DFT results

Within DFT (LDA), a neutral oxygen vacancy defect (Vac_O) (site 1 of 3) in barium zirconium oxide (Ba3Zr2O7) (I4/mmm) (24-atom supercell, elemental reference states) is found to have an energy of formation of 7.26 eV.
A neutral silicon vacancy defect (Vac_Si) (site 3 of 4) in Ge3Si2 (Cm) (Si-rich limit, 30-atom supercell) was studied in MACE-MPA-0 (machine-learned potential), where its energy of formation equals 2.60 eV.
Within PBE+D3, a neutral aluminum vacancy defect (Vac_Al) in zinc-blende AlP (Al-rich limit, 54-atom supercell) (remark: doubtful: it includes the strain energy of another functional's geometry) is found to have an energy of formation of 5.06 eV.
A neutral titanium vacancy defect (Vac_Ti) (site 2 of 2) in Ti6ZnSn intermetallic (P-6m2) (24-atom supercell, elemental reference states) was studied in DFT-PBEsol, where its energy of formation equals 2.08 eV.
A neutral silver-on-zinc antisite (Ag_Zn) in Li6AgZn intermetallic (R-3m) (32-atom supercell, elemental reference states) was studied in DFT-PBEsol, where its energy of formation equals -0.22 eV.
A neutral tungsten-on-tellurium antisite (W_Te) in a sheet of tungsten telluride (WTe2) (Te-rich limit, 36-atom supercell) was studied in SevenNet-l3i5 (machine-learned potential), where its energy of formation equals 2.79 eV.
A neutral lead vacancy defect (Vac_Pb) (site 2 of 2) in lead zirconium titanium oxide (Pb3ZrTi2O9) (Pmm2) (30-atom supercell, elemental reference states) was studied in MACE-MPA-0+D3(BJ) (machine-learned potential), where its energy of formation equals 3.66 eV.
A neutral Yb vacancy in YbC6 (P63/mmc) (56-atom cell, C-rich) was studied in DFT-r2SCAN (remark: doubtful), where its energy of formation equals -0.29 eV.
A neutral tellurium vacancy defect (Vac_Te) (site 4 of 6) in a sheet of Bi3SbTe6 (20-atom supercell, elemental reference states) was studied in optB88-vdW (remark: doubtful: it includes the strain energy of another functional's geometry), where its energy of formation equals 1.92 eV.
Within DFT-PBE, neutral interstitial hydrogen (H_i) in lead germanide (PbGe) (F-43m) (Ge-rich limit, 32-atom supercell) is found to have an energy of formation of 0.82 eV.
Within DFT-PBE, a neutral carbon vacancy defect (Vac_C) (site 2 of 2) in tin carbide (SnC) (P63mc) (C-rich limit, 32-atom supercell) is found to have an energy of formation of 0.35 eV.
A neutral Si-on-C antisite in CSi7 (Amm2) (32-atom cell, Si-rich) was studied in DFT-PBEsol, where its energy of formation equals -0.09 eV.
A neutral magnesium vacancy defect (Vac_Mg) in wurtzite MgO (P63mc) (36-atom supercell at +2.25% equibiaxial strain parallel to (0001), O-rich growth conditions) was studied in DFT-PBE, where its energy of formation equals 3.09 eV.
Within revPBE, a neutral nitrogen vacancy defect (Vac_N) (next to 3 Ge and 1 Si) in Ge4N8SiSn (C2/m) (28-atom supercell, elemental reference states) (remark: doubtful: it includes the strain energy of another functional's geometry) is found to have an energy of formation of 2.12 eV.
Within DFT-PBEsol, a neutral selenium vacancy defect (Vac_Se) in a sheet of GeSe (Se-rich limit, 36-atom supercell) is found to have an energy of formation of 2.00 eV.
Within DFT-PBE, the neutral hafnium self-interstitial (Hf_i) in copper iron hafnium oxide (CuFeHf2O6) (R3) (40-atom supercell, elemental reference states) is found to have an energy of formation of -3.72 eV.
Within PET-OMat-S (machine-learned potential), a neutral silicon-on-carbon antisite (Si_C) in CGe3Si3Sn (R3m) (32-atom supercell, elemental reference states) is found to have an energy of formation of -0.84 eV.
Within PET-OMat-S (machine-learned potential), a neutral phosphorus vacancy defect (Vac_P) in calcium gallium phosphide (CaGa2P2) (P63/mmc) (30-atom supercell, elemental reference states) is found to have an energy of formation of 2.60 eV.
Neutral interstitial hydrogen (H_i) in aluminum sulfide (Al2S3) (R-3c) (S-rich limit, 40-atom supercell) was studied in DFT-PBE (remark: doubtful: it includes the strain energy of another functional's geometry), where its energy of formation equals 2.26 eV.
Within DFT-PBEsol, a neutral ruthenium-on-germanium antisite (Ru_Ge) in GeRu4Si3 (R3) (32-atom supercell, elemental reference states) is found to have an energy of formation of 2.22 eV.
Within DFT-PBEsol, a neutral antimony vacancy defect (Vac_Sb) (site 1 of 2) in Al7As2P3Sb2 (R3m) (56-atom supercell, elemental reference states) (remark: doubtful) is found to have an energy of formation of 2.54 eV.
A neutral O vacancy in Mg2SiO4 (Fd-3m) (28-atom cell, from the pure elements) was studied in DFT (LDA) (remark: doubtful: it includes the strain energy of another functional's geometry), where its energy of formation equals 6.82 eV.
A neutral Au-on-Cu antisite (12-fold site) in AuCuSb (Pmm2) (24-atom cell, from the pure elements) was studied in DFT-PBEsol, where its energy of formation equals -0.05 eV.
Within DFT-PBEsol, neutral interstitial hydrogen (H_i) in diamond-cubic Ge (32-atom supercell, elemental reference states) is found to have an energy of formation of 1.50 eV.